Calculated properties

compound & case & theory & remark & result \\
\hline
an isolated pair of neutral C and Mo atoms & lowest electronic state found, relative to the separate atoms & scalar-relativistic Hartree-Fock & not checked against measurements & interaction energy at a separation of 0.9 Å 61.72 eV; interaction energy at a separation of 1 Å 35.11 eV; interaction energy at a separation of 1.1 Å 19.30 eV; interaction energy at a separation of 1.2 Å 10.18 eV; interaction energy at a separation of 1.3 Å 4.986 eV; interaction energy at a separation of 1.4 Å 2.150 eV \\
an isolated pair of neutral Al and V atoms & lowest electronic state found, relative to the separate atoms & scalar-relativistic LDA & not checked against measurements & interaction energy at a separation of 1 Å 64.44 eV; interaction energy at a separation of 1.1 Å 39.91 eV; interaction energy at a separation of 1.2 Å 25.04 eV; interaction energy at a separation of 1.3 Å 15.97 eV; interaction energy at a separation of 1.4 Å 10.09 eV; interaction energy at a separation of 1.5 Å 6.278 eV \\
neutral In atom interacting with a neutral Cs atom in vacuum & most stable electronic state found, E = 0 for the dissociated atoms & scalar-relativistic PBE0 & not checked against measurements & interaction energy at a separation of 2.4 Å 1.917 eV; interaction energy at a separation of 2.6 Å 0.697 eV; interaction energy at a separation of 2.8 Å 0.053 eV; interaction energy at a separation of 3 Å -0.258 eV \\
neutral Mo atom interacting with a neutral La atom in vacuum & most stable electronic state found, E = 0 for the dissociated atoms & scalar-relativistic r2SCAN & not checked against measurements & interaction energy at a separation of 0.8 Å 639.6 eV; interaction energy at a separation of 0.9 Å 404.1 eV; interaction energy at a separation of 1 Å 257.6 eV \\